## α-cristobalite SiO2(101) with 4.9 single silanols per nm², etch step (*CH2)SiF3 + HCl(g) → *CH3 + SiClF3(g) (HCl breaking the last Si-C back bond), 1.63 nm² cell
transition-state theory on HSE06-D3(BJ)//r2SCAN+rVV10 with a CCSD(T) cluster correction results
remark: r2SCAN+rVV10 missed its lab check on barriers
log10 of the forward rate per vacant site (s⁻¹) from the gas at a reactant partial pressure of 1 Torr and 25 °C: -31.6
log10 of the forward rate per vacant site (s⁻¹) from the gas at a reactant partial pressure of 1 Torr and 250 °C: -17.2
log10 of the forward rate per vacant site (s⁻¹) from the gas at a reactant partial pressure of 1 Torr and 600 °C: -9.4
log10 of the rate constant in s⁻¹ for reaction from the adsorbed state at 25 °C: -28.9
log10 of the rate constant in s⁻¹ for reaction from the adsorbed state at 250 °C: -11.5
log10 of the rate constant in s⁻¹ for reaction from the adsorbed state at 600 °C: -2.3